DFT results

| Crystal | Symmetry | Functional | Result |
|---|---|---|---|
| CrFeB | Pnma | r2SCAN | boron electric field gradient (V_zz) 0.29 ×10²¹ V/m²; EFG asymmetry parameter η at the B site 0.83; magnitude of C_Q(B) 0.288 MHz; highest NQR transition frequency for B 0.160 MHz |
| Sr2CaPbBr8 | P2/m | r²SCAN+rVV10 | strontium electric field gradient (V_zz) -1.23 ×10²¹ V/m²; EFG asymmetry parameter η at the Sr site 0.98; magnitude of C_Q(Sr) 9.05 MHz; highest NQR transition frequency for Sr 1.38 MHz; calcium electric field gradient (V_zz) 0.62 ×10²¹ V/m²; EFG asymmetry parameter η at the Ca site 0.96 |
| TiNi6Cu | P4/mmm | r2SCAN | titanium electric field gradient (V_zz) -1.39 ×10²¹ V/m²; EFG asymmetry parameter η at the Ti site 0.00; magnitude of C_Q(Ti) 8.32 MHz; highest NQR transition frequency for Ti 1.78 MHz; copper electric field gradient (V_zz) 0.45 ×10²¹ V/m²; EFG asymmetry parameter η at the Cu site 0.00 |
| La2NiAg | P4/mmm | r2SCAN | lanthanum electric field gradient (V_zz) -0.48 ×10²¹ V/m²; EFG asymmetry parameter η at the La site 0.00; magnitude of C_Q(La) 2.40 MHz; highest NQR transition frequency for La 0.513 MHz; nickel electric field gradient (V_zz) 0.49 ×10²¹ V/m²; EFG asymmetry parameter η at the Ni site 0.00 |